{"formula": "Ca3SnSe4", "sg": "P4/mmm", "case": "(110) surface, 8.8 Å film", "xc": "PET-OMAD-S (machine-learned potential)", "E_surf [J/m2]": 0.38}
{"formula": "Hf1 Mo1 Se8 Sn2", "sg": "C2/m, #12", "case": "nanosheet, layer count 2", "xc": "HSE12s", "remark": "not the ground state; doubtful: this k-mesh is coarse for a metal", "WF [eV]": 6.22}
{"formula": "PbTe2", "sg": "Pnnm", "case": "(001) surface, 7.1 Å film", "xc": "DFT (PBEsol)", "E_surf [J/m2]": 0.29}
{"formula": "Ge4 Ir1 Rh1 (100) surface", "sg": "I41/amd, #141", "case": "film thickness 8.3 Å", "xc": "r2SCAN meta-GGA", "near-Fermi-level density of states (DOS, window half-width ≈ 0.2 eV) [states/eV per atom]": 0.481}